Task: estimate the r2SCAN result for tetragonal Au<sub>2</sub>PdTa<sub>3</sub> (space group P4/mmm).
Answer: density 17.12 g/cm3, mean nearest-neighbour distance 2.844 Å, cell parameter a 2.844 Å, c lattice constant 12.51 Å and average distance from the Au site to its 12 nearest neighbors 2.895 Å

Task: estimate the HSE06 result for cubic BiO<sub>6</sub>Pb<sub>2</sub>Sc (space group Fm-3m).
Answer: density 9.008 g/cm3, mean nearest-neighbour distance 2.232 Å, cell parameter a 8.260 Å and average distance from the Pb site to its 12 nearest neighbors 2.920 Å

In experiments on MnS (Fm-3m), the density is 4 g/cm³ (green form) and a = 5.223 Å (α, B1, above Néel temperature).
Q: What does PBEsol give for cubic MnS (space group Fm-3m) (remark: not the ground state)?
A: The density is 4.736 g/cm3, the mean nearest-neighbour distance is 2.480 Å, the cell parameter a is 4.960 Å and the average distance from the Mn site to its 6 nearest neighbors is 2.480 Å.

Task: estimate the r2SCAN result for IrCu6 (space group R-3m).
Answer: density 11.32 g/cm3, mean nearest-neighbour distance 2.433 Å, cell parameter a 4.080 Å, c lattice constant 17.51 Å and average distance from the Ir site to its 8 nearest neighbors 2.526 Å

Q: What does PBEsol give for tetragonal Co<sub>3</sub>NbTi<sub>2</sub> (space group P4/mmm)?
A: The density is 7.849 g/cm3, the mean nearest-neighbour distance is 2.499 Å, the cell parameter a is 2.872 Å, the c lattice constant is 9.373 Å and the average distance from the Ti site to its 8 nearest neighbors is 2.482 Å.

Experiment gives K2O (cubic, Fm-3m) a density of 2.32 g/cm³ (298 K).
Q: What does r2SCAN give for orthorhombic K<sub>2</sub>O (space group Pnma)?
A: The density is 2.629 g/cm3, the mean nearest-neighbour distance is 2.669 Å, the cell parameter a is 6.829 Å, the cell parameter along the b axis is 4.293 Å, the c lattice constant is 8.117 Å and the average distance from the K site to its first coordination shell is 2.730 Å.

In experiments on CaO3Si (cubic perovskite, Pm-3m), the density is 4.258 g/cm³ (high-pressure phase, zero-pressure value from Birch-Murnaghan fit, diamond-anvil X-ray diffraction).
Q: What does HSE06 give for cubic CaO<sub>3</sub>Si perovskite (space group Pm-3m) (under biaxial strain of -1.5% in the (001) plane)?
A: The density is 4.310 g/cm3, the mean nearest-neighbour distance is 1.914 Å, the shortest Ca–neighbor distance in the first coordination shell is 2.486 Å, the maximum first-shell bond length around calcium is 2.523 Å and the perpendicular strain ε<sub>⊥</sub> along the (001) normal is 1.381 %.

Task: estimate the r2SCAN result for tetragonal AgCuLa<sub>4</sub>Ni<sub>8</sub>Sb<sub>6</sub> (space group I-42m).
Answer: density 8.243 g/cm3, mean nearest-neighbour distance 2.652 Å, cell parameter a 6.235 Å, c lattice constant 19.97 Å and average distance from the Cu site to its 4 nearest neighbors 2.415 Å

Task: estimate the r2SCAN result for K7Ag5Sb4O16 (space group P2).
Answer: density 5.227 g/cm3, mean nearest-neighbour distance 2.163 Å, cell parameter a 7.496 Å, cell parameter along the b axis 7.200 Å, c lattice constant 9.161 Å and angle between the a and c axes of the conventional cell 91.09 °

Q: What does r2SCAN give for PdNi2BiIn6 (space group Pm)?
A: The density is 8.306 g/cm3, the mean nearest-neighbour distance is 2.660 Å, the cell parameter a is 7.307 Å, the cell parameter along the b axis is 4.383 Å, the c lattice constant is 7.460 Å and the angle between the a and c axes of the conventional cell is 110.2 °.

Q: What does r2SCAN give for tetragonal V<sub>4</sub>W (space group I4/m)?
A: The density is 9.312 g/cm3, the mean nearest-neighbour distance is 2.602 Å, the cell parameter a is 6.753 Å, the c lattice constant is 3.031 Å and the average distance from the V site to its 14 nearest neighbors is 2.791 Å.

Q: What does r2SCAN give for ordered Ga0.2In0.6Al0.2N (space group No. 160)?
A: The density is 6.206 g/cm3, the mean nearest-neighbour distance is 2.019 Å, the cell parameter a is 3.369 Å, the c lattice constant is 41.73 Å and the average distance from the Ga site to its 4 nearest neighbors is 2.009 Å.